revTPSS run on WC-type MoN (P6̄m2), [112̄0], [0001] shear strain component = +1.2% finished: mean density of states in a window of roughly ±0.2 eV centred on EF = 0.551 states/eV per atom, mean Fermi speed = 6.289 10⁵ m/s, energy relative to the unstrained structure = 0.505 meV per atom, shear stress τ = 1.417 GPa
PBEsol run on cubic AlNb₆Pt (Pm3̄) finished: mean density of states in a window of roughly ±0.2 eV centred on EF = 1.457 states/eV per atom, polycrystalline shear modulus in the Voigt-Reuss-Hill approximation = 83.27 GPa, Young's modulus (Voigt–Reuss–Hill average) = 218.8 GPa, elastic modulus C11 = 343.5 GPa, elastic modulus C12 = 122.1 GPa, elastic modulus C44 = 68.72 GPa
LDA run on L12 HfPt3 (Pm-3m), -2.25% biaxial strain in the (001) plane finished: mean density of states in a window of roughly ±0.2 eV centred on EF = 0.087 states/eV per atom, energy relative to the unstrained structure = 22.62 meV per atom, avg. in-plane stress (+ = tension) = -10.70 GPa
PBEsol run on rhombohedral NTi₂Zn (R3̄m) finished: mean density of states in a window of roughly ±0.2 eV centred on EF = 0.690 states/eV per atom, mean Fermi speed = 2.815 10⁵ m/s, polycrystalline shear modulus in the Voigt-Reuss-Hill approximation = 77.21 GPa, Young's modulus (Voigt–Reuss–Hill average) = 197.8 GPa, elastic modulus C11 = 297.5 GPa, elastic modulus C12 = 52.25 GPa
SCAN+rVV10 run on Ca2Pd3Si (R-3m) finished: mean density of states in a window of roughly ±0.2 eV centred on EF = 0.307 states/eV per atom
HSE06 run on rhombohedral BaCdGaPd (R3m), -2% uniaxial deformation along [0001] finished: mean density of states in a window of roughly ±0.2 eV centred on EF = 0.494 states/eV per atom, mean Fermi speed = 5.940 10⁵ m/s, energy relative to the unstrained structure = 1.803 meV per atom, stress along the uniaxial loading direction (positive for tension) = -1.073 GPa
r2SCAN run on tetragonal Ni₂Si₂Yb (I4/mmm), under biaxial strain of +0.75% in the (100) plane finished: mean density of states in a window of roughly ±0.2 eV centred on EF = 1.341 states/eV per atom, energy relative to the unstrained structure = 1.172 meV per atom, avg. in-plane stress (+ = tension) = 1.758 GPa
PBEsol run on hexagonal Ag₃Ga (P6̄m2), in the unit cell of AuAg₃ finished: mean density of states in a window of roughly ±0.2 eV centred on EF = 0.228 states/eV per atom, direction-averaged ωp = 7.555 eV, intraband plasma energy for polarisation parallel to the basal plane = 7.405 eV, c-axis Drude plasma frequency = 7.848 eV, direction-averaged ρλ = 10.84 10⁻¹⁶ Ω m², basal-plane ρλ = 10.51 10⁻¹⁶ Ω m²